{"compound": "AlN", "system": "osmium replacing aluminum (Os_Al), charge +2, spin 1/2, about Cs symmetry, nucleus: Al with 4 N at 1.85 to 1.97 Å, 3.15 Å from the atom with the most spin, mean of 2 alike", "method": "hybrid DFT (HSE06)", "quadrupole coupling constant CQ(²⁷Al) [MHz]": 9.59, "asymmetry parameter η": 0.33, "net unpaired spin inside the atomic Voronoi polyhedron [electrons]": 0.008, "Ns↑ − Ns↓ in the atom's PAW sphere [electrons]": 0.002, "p-orbital spin population in the atom's PAW sphere [electrons]": 0.004, "integrated d spin density inside the atomic PAW sphere [electrons]": 0.002}
{"compound": "alpha-Al₂O₃", "system": "carbon-silicon pair (C_Al–Si_Al), charge +1, spin 1/2, about C3 symmetry, nucleus: Al with 6 O at 1.88 to 1.96 Å, 2.76 Å from the atom with the most spin", "method": "PBEsol on HSE06 geometries", "quadrupole coupling constant CQ(²⁷Al) [MHz]": 1.60, "net unpaired spin inside the atomic Voronoi polyhedron [electrons]": 0.013}